First-principles data

| formula | space group | case | method | remark | result |
|---|---|---|---|---|---|
| rhombohedral Ni15Sc6Si7 | R-3m, rhombohedral | - | r2SCAN | the magnetic order is undecided | largest atomic moment 0.04 μB; magnetisation 0.02 T; size of the spin polarisation at Fermi level 2 %; lead of parallel spins over the best other order 3 meV per magnetic atom |
| hexagonal WBeO4N2 | P63mc, hexagonal | - | DD-r2SCANH with spin-orbit coupling | - | calculated band gap 8.51 eV |
| rhombohedral ReW3Hf2(10-11) surface | R-3m, rhombohedral | - | r2SCAN | - | surface energy 3.41 J/m² |
| monoclinic ThTl2Te3 | P21/m, monoclinic | - | r2SCAN+rVV10 | - | formation energy -0.91 eV per atom |
| rhombohedral Al15Lu17O48 | R-3, rhombohedral | - | r2SCAN | - | volume 11.4 Å³ per atom |
| tetragonal Pd4SrNaSi4 | P4mm, tetragonal | - | r2SCAN | - | formation energy -0.57 eV per atom |
| CuAsSe | Pnma | - | r2SCAN+rVV10 | - | elongation of the equilibrium shape 1.01; flatness of the equilibrium shape 1.06; share of the equilibrium shape on its main form of face 17 %; mean surface energy of the equilibrium shape 0.57 J/m²; formation energy of a 5 nm particle -0.065 eV per atom; sphericity of the equilibrium shape 0.96 |
| HfTe2 | P63mc | - | r2SCAN+D4 | - | shear modulus 15 GPa; Young's modulus 37 GPa |
| cubic Sr4Se3S | Pm-3m, cubic | - | r2SCAN+rVV10 | - | volume 29.6 Å³ per atom |
| Pt8Ge5As3Se8 | P1 | (001) surface | the study of adsorption in HSE06+D4 (starting from r2SCAN's structures) | on one of two sides that nearly tie | adsorption energy of H by HSE06+D4 -0.68 eV; adsorption energy of H less that of S by HSE06+D4 -0.17 eV |
| hexagonal BiTi2As(10-10) surface | P63/mmc, hexagonal | - | the study of adsorption in HSE06+D4 (starting from r2SCAN's structures) | - | adsorption energy of Cl by HSE06+D4 -1.66 eV |
| W3PoTe12O48 | P-1 | - | r2SCANh | - | calculated band gap with spin-orbit coupling 2.73 eV; energy above competing phases 35 meV/atom |